crystal  symmetry  case  theory  remark  ΔHf [eV atom⁻¹]
Ir2Rh4Al3Ga3  Pmmm  superlattice with 1/1 periodicity  r²SCAN+SOC  doubtful: it includes the strain energy of another functional's geometry  -0.9